Calculated properties

compound	case	theory	remark	result
H-terminated Si0.5Ge0.5(001)-(2×1) apart from the reaction site	reaction Si2H6(g) → SiH3* + SiH3* (dissociative adsorption) at the two atoms of one dimer (bare Si and bare Si), A = 2.46 nm² per surface cell	ωB97M-V//r2SCAN+rVV10	not checked against measurements; one random arrangement of the alloy	adsorption energy prior to reaction, negative for binding -0.58 eV; reaction energy ΔE, separated reactants → product -2.77 eV
single-silanol-terminated (101) surface of α-cristobalite SiO2 with a hydroxyl density of 4.9 nm⁻²	etch step (*O)2(*S)SiF + H2O(g) → (*O)2SiF(OH) + *SH (H2O breaking the Si-S back bond; S in place of one of the site's O neighbours), simulation cell of 1.63 nm²	HSE06-D3(BJ)//r2SCAN+rVV10 with a CCSD(T) cluster correction	not checked against measurements	pre-reaction adsorption energy (negative = favorable) -0.58 eV; ΔE (separated reactants → product) 0.36 eV
hydroxyl-covered α-Al2O3(0001) surface bearing 15.3 bridging OH groups nm⁻²	reaction O-SiMe3* + NH3 → O-H* + SiMe3(NH2) (inhibitor's displacement; following O-H* + SiMe3(NMe2) → O-SiMe3* + HNMe2; the grafted Si is bonded to one O of the surface), A = 1.37 nm² per surface cell	r2SCAN+rVV10	not checked against measurements	adsorption energy prior to reaction, negative for binding -0.50 eV; overall reaction energy, from separated reactants to separated products 0.58 eV; pre-desorption reaction energy, from separated reactants to adsorbed products -0.16 eV; energy required to desorb the gaseous product 0.74 eV
Si(100)-(2×1), with one F on each dimer atom	etch step (*O)2(*SiF)SiF + HF(g) → (*O)2SiF2 + *SiHF (HF breaking the Si-Si dimer bond; O inserted in two of its back bonds), 1.18 nm² cell	HSE06-D3(BJ)//r2SCAN+rVV10 with a CCSD(T) cluster correction	not checked against measurements	pre-reaction adsorption energy (negative = favorable) -0.23 eV; ΔE (separated reactants → product) -2.08 eV
Si(001)-(2×1) with H on the surrounding sites and one subsurface C atom right under the reaction site	reaction SiHCl3(g) → SiHCl2* + Cl* (dissociative adsorption) at the two atoms of one dimer (bare Si and bare Si), A = 2.36 nm² per surface cell	r2SCAN+rVV10	not checked against measurements	adsorption energy prior to reaction, negative for binding -0.40 eV; reaction energy ΔE, separated reactants → product -2.61 eV
Ge(100)-(2×1) with OH-Ge-Ge-H dimers, all oriented the same way along the row	reaction O-H* + SiMe3(NMe2) → O-SiMe3* + HNMe2 (first ligand exchange), A = 1.28 nm² per surface cell	rev-vdW-DF2//r2SCAN+rVV10	not checked against measurements	adsorption energy prior to reaction, negative for binding -0.82 eV; overall reaction energy, from separated reactants to separated products -0.86 eV; pre-desorption reaction energy, from separated reactants to adsorbed products -1.16 eV; energy required to desorb the gaseous product 0.30 eV
(0001) surface of β-Si3N4 terminated by NH2 (6.0 nm⁻²) and NH (6.0 nm⁻²)	etch step (*N)2(*NH)Si(SH) + H2O(g) → (*N)2(*NH)Si(OH) + H2S(g) (H2O replacing SH), simulation cell of 1.50 nm²	HSE06-D3(BJ)//r2SCAN+rVV10	not checked against measurements	pre-reaction adsorption energy (negative = favorable) -0.40 eV; energy of the separated products relative to the separated reactants -0.50 eV; energy change on forming the adsorbed products from the separated reactants -0.90 eV; E_des of the gaseous product 0.39 eV